DFT results

[r2SCAN+rVV10] Li2C6N9H2Cl (P1, triclinic): density ρ = 1.98 g/cm3, energy relative to competing phases = 42 meV atom⁻¹, cohesive energy per atom = 5.27 eV per atom